DFT results

melt-quenched amorphous Ge0.42S0.4Se0.18 by r2SCAN with HSE06's shift (remark: a learned potential made the glass) => RI at 1550 nm 2.698
amorphous Co74P15Fe11 by r2SCAN (remark: a learned potential made the glass) => mass density (ρ) 8.180 g/cm³, average coordination number Z 12.3, average distance between bonded atoms 2.500 angstrom, formation energy E_f -0.0586 eV/atom